Simulation summary

* Al2O3 (amorphous, 7.2 surface OH per nm²), Al atom (bonded to O and 2 C, and to O of the surface) of intact adsorbed AlMe2(OiPr), θ = 0.90 nm⁻²: PBEsol ΔSCF on r2SCAN+rVV10 geometries (remark: its lab check passed, but had no case like this; one small patch, and a learned potential made the glass; the surface is metastable, as it has a lower form; a bond of the surface opens) Al 2p3/2 chemical shift referenced to the substrate's own Al 2p3/2 line -0.49 eV